First-principles data

Q: What does HSE give for Hf2Sn2S7Se (space group No. 8) (under uniaxial strain of +3% in the [001] direction)?
A: The calculated VBM–CBM gap is 0.78 eV.

Task: estimate the GGA-PBEsol result for Mn2Fe3Co3 (space group No. 25) (under uniaxial strain of +1.2% in the [100] direction) (remark: doubtful).
Answer: calculated VBM–CBM gap 0.00 eV

Task: estimate the GGA-PBEsol result for CdHgS2 (space group R3m) (remark: doubtful: the gap is so narrow that the bands may be crossed or inverted).
Answer: calculated VBM–CBM gap 0.02 eV

Task: estimate the HSEsol result for PbSiP2 (space group No. 160) (at 2 GPa).
Answer: calculated VBM–CBM gap 0.32 eV